Calculated properties

compound	space group	system	functional	remark	surface energy [J/m2]
trigonal LaLuO3(11-20) slab	P3m1, trigonal	t_film = 7.5 Å	r²SCAN	-	1.16
Cd2HgS2Te	I-4m2	(100) surface, 4.3 Å film	vdW-DF3-opt1	doubtful: it includes the strain energy of another functional's geometry	0.33